HSE06 on r²SCAN geometries run on amorphous InGaZnO4 of low density (4.75 g/cm³), In atom (neighbours O at 1.99, 2.02, 2.15 and 2.24 Å; nearest metal Ga at 2.90 Å; 2.22 Å from the defect) at an O vacancy (charge +2; the missing O was bonded to 2 In and 1 Ga; nearest metals In at 2.2 Å, Ga at 2.3 Å, Zn at 2.8 Å and In at 3.3 Å) (remark: such values missed their lab check, which had only other elements; a learned potential made the glass; includes a lasting rearrangement of the glass) finished: ¹¹⁵In NMR quadrupolar coupling parameter C_Q = 646 MHz, EFG asymmetry parameter η = 0.84